Computed values

Formula & Symmetry & System & Functional & Remark & Result \\
\hline
ZnCu$_{2}$ & I4/mmm & under biaxial strain of +1% in the (001) plane & revPBE & doubtful & E$_{strained}$ − E$_{unstrained}$ 0.264 meV per atom \\
CdI$_{2}$ & - & freestanding sheet, both in-plane lattice constants changed by +3% & SevenNet-0 (machine-learned potential) & - & E$_{strained}$ − E$_{unstrained}$ 8.251 meV per atom; mean in-plane stress (σ$_{xx}$ + σ$_{yy}$)/2 (negative in compression) 0.757 N/m \\
Ba2ZrSi2O8 & P4bm & -3% biaxial strain in the (001) plane & PET-MAD-S 1.6 (machine-learned potential) & - & E$_{strained}$ − E$_{unstrained}$ 16.84 meV per atom; half-trace of the in-plane stress tensor (compression negative) -5.931 GPa \\
WMoSe$_{4}$ & P$\bar{3}$m1 & under biaxial strain of +3% in the (0001) plane & GFN1-xTB (tight binding) & - & E$_{strained}$ − E$_{unstrained}$ 18.30 meV per atom; half-trace of the in-plane stress tensor (compression negative) 4.814 GPa \\